Calculated properties

## GaAlS3, sheet
HSE12s results
EA: 3.5 eV